According to PBEsol, orthorhombic TiZr₂NbSi₄ in Pmmm, orthorhombic has an E_form of -0.6 eV atom⁻¹.

At the PBEsol level, orthorhombic Pt₂GeSi in Pmn2₁, orthorhombic shows an E_form of -0.6 eV atom⁻¹.

At the PBE level, RuFe in Pm-3m shows an E_form of 0.2 eV atom⁻¹.

According to PET-OMAD-S (machine-learned potential), trigonal GaNbC₂ in P3m1, trigonal has an E_form of 0.4 eV atom⁻¹.

At the r2SCAN level, tetragonal Sr₃Zr₂SnO₉ in P4/mmm, tetragonal shows an E_form of -3.2 eV atom⁻¹.

At the PET-MAD-S 1.6+D3(BJ) (machine-learned potential) level, hexagonal WMoSe₄ in P-6m2, hexagonal shows an E_form of -0.7 eV atom⁻¹.

At the r²SCAN+SOC level, cubic Rb₂LiSbI₆ in Fm-3m, cubic (remark: doubtful: it includes the strain energy of another functional's geometry) shows an E_form of -1.2 eV atom⁻¹.

At the r2SCAN level, tetragonal Ti₂MnIr in P4/mmm, tetragonal (remark: doubtful: it includes the strain energy of another functional's geometry) shows an E_form of -0.7 eV atom⁻¹.

According to r2SCAN, trigonal GeSi₂ in P3m1, trigonal has an E_form of 0.0 eV atom⁻¹.

According to LDA, monoclinic InAlPSb in Pm, monoclinic has an E_form of -0.2 eV atom⁻¹.

At the PBE+D3(BJ) level, monoclinic Li₂Ag₃In₃ in Cm, monoclinic shows an E_form of -0.2 eV atom⁻¹.

At the PBE+D3(BJ) level, tetragonal Hf₂CTe₂ in I4/mmm, tetragonal shows an E_form of -0.5 eV atom⁻¹.